Calculations on NiVTe2 (Pmna) with r²SCAN+rVV10 yield a Ni 3d projected DOS at the Fermi level (states/eV per Ni atom) of 0.22, a V 3d projected DOS at the Fermi level (states/eV per V atom) of 0.34, a Te 5s projected DOS at the Fermi level (states/eV per Te atom) of 0.004 and a Te 5p projected DOS at the Fermi level (states/eV per Te atom) of 0.11. With r2SCAN, we obtain for Ag13Zn3 (Amm2, #38) an Ag 4d projected DOS at the Fermi level (states/eV per Ag atom) of 0.041 and a Zn 3d projected DOS at the Fermi level (states/eV per Zn atom) of 0.004. Calculations on LaMo2B6 (Immm, #71) with r2SCAN yield a La 5d projected DOS at the Fermi level (states/eV per La atom) of 0.16, a La 4f projected DOS at the Fermi level (states/eV per La atom) of 0.19, a Mo 4d projected DOS at the Fermi level (states/eV per Mo atom) of 0.77 and a B 2p projected DOS at the Fermi level (states/eV per B atom) of 0.14. With r2SCAN, we obtain for Ba2CuSi (Amm2, #38) a Ba 5d projected DOS at the Fermi level (states/eV per Ba atom) of 0.89, a Cu 3d projected DOS at the Fermi level (states/eV per Cu atom) of 0.086 and a Si 3p projected DOS at the Fermi level (states/eV per Si atom) of 0.35. Calculations on Hf5In2Al (I4/mmm, #139) with r2SCAN yield a Hf 5d projected DOS at the Fermi level (states/eV per Hf atom) of 0.96, an In 5s projected DOS at the Fermi level (states/eV per In atom) of 0.029, an In 5p projected DOS at the Fermi level (states/eV per In atom) of 0.37 and an Al 3p projected DOS at the Fermi level (states/eV per Al atom) of 0.40. Calculations on Y2RhCuGa4 (Amm2, #38) with r2SCAN yield an Y 4d projected DOS at the Fermi level (states/eV per Y atom) of 0.61, a Rh 4d projected DOS at the Fermi level (states/eV per Rh atom) of 0.36, a Cu 3d projected DOS at the Fermi level (states/eV per Cu atom) of 0.080, a Ga 4s projected DOS at the Fermi level (states/eV per Ga atom) of 0.027 and a Ga 4p projected DOS at the Fermi level (states/eV per Ga atom) of 0.26. Calculations on Ti3PtAl2N (Fd-3m, #227) with r2SCAN yield a Ti 3d projected DOS at the Fermi level (states/eV per Ti atom) of 0.66, a Pt 5d projected DOS at the Fermi level (states/eV per Pt atom) of 0.15, an Al 3p projected DOS at the Fermi level (states/eV per Al atom) of 0.19 and a N 2p projected DOS at the Fermi level (states/eV per N atom) of 0.025. Calculations on Ti4RuIr3 (Fmmm) with r2SCAN yield a Ti 3d projected DOS at the Fermi level (states/eV per Ti atom) of 1.10, a Ru 4d projected DOS at the Fermi level (states/eV per Ru atom) of 0.45 and an Ir 5d projected DOS at the Fermi level (states/eV per Ir atom) of 0.39. Calculations on Ba3Cu2Zn2P4 (P-3m1, #164) with r2SCAN yield a Ba 5d projected DOS at the Fermi level (states/eV per Ba atom) of 0.13, a Cu 3d projected DOS at the Fermi level (states/eV per Cu atom) of 0.028, a Zn 3d projected DOS at the Fermi level (states/eV per Zn atom) of 0.001 and a P 3p projected DOS at the Fermi level (states/eV per P atom) of 0.038. With r2SCAN, we obtain for Zr2CuGa3 (Cm, #8) a Zr 4d projected DOS at the Fermi level (states/eV per Zr atom) of 0.68, a Cu 3d projected DOS at the Fermi level (states/eV per Cu atom) of 0.10, a Ga 4s projected DOS at the Fermi level (states/eV per Ga atom) of 0.012 and a Ga 4p projected DOS at the Fermi level (states/eV per Ga atom) of 0.13. With r2SCAN, we obtain for Ca2Pd2Ge3 (Cmcm, #63) a Ca 3d projected DOS at the Fermi level (states/eV per Ca atom) of 0.24, a Pd 4d projected DOS at the Fermi level (states/eV per Pd atom) of 0.20, a Ge 4s projected DOS at the Fermi level (states/eV per Ge atom) of 0.021 and a Ge 4p projected DOS at the Fermi level (states/eV per Ge atom) of 0.34. Calculations on YSc2PtGa3Ge2 (Amm2, #38) with r2SCAN yield a Ge 4p projected DOS at the Fermi level (states/eV per Ge atom) of 0.15. Calculations on Ti5GaTe2 (I4/mcm, #140) with r2SCAN yield a Ti 3d projected DOS at the Fermi level (states/eV per Ti atom) of 1.21, a Ga 4s projected DOS at the Fermi level (states/eV per Ga atom) of 0.004, a Ga 4p projected DOS at the Fermi level (states/eV per Ga atom) of 0.13, a Te 5s projected DOS at the Fermi level (states/eV per Te atom) of 0.008 and a Te 5p projected DOS at the Fermi level (states/eV per Te atom) of 0.064. With r2SCAN, we obtain for Y2Cu2SnSi (P-6m2) an Y 4d projected DOS at the Fermi level (states/eV per Y atom) of 0.66, a Cu 3d projected DOS at the Fermi level (states/eV per Cu atom) of 0.082, a Sn 5s projected DOS at the Fermi level (states/eV per Sn atom) of 0.007, a Sn 5p projected DOS at the Fermi level (states/eV per Sn atom) of 0.19 and a Si 3p projected DOS at the Fermi level (states/eV per Si atom) of 0.14. With r2SCAN, we obtain for Y6Mg23Au (Fm-3m) an Y 4d projected DOS at the Fermi level (states/eV per Y atom) of 1.98 and an Au 5d projected DOS at the Fermi level (states/eV per Au atom) of 0.085. Calculations on ScTiNb (P4/nmm) with r2SCAN yield a Sc 3d projected DOS at the Fermi level (states/eV per Sc atom) of 0.62, a Ti 3d projected DOS at the Fermi level (states/eV per Ti atom) of 0.94 and a Nb 4d projected DOS at the Fermi level (states/eV per Nb atom) of 0.64.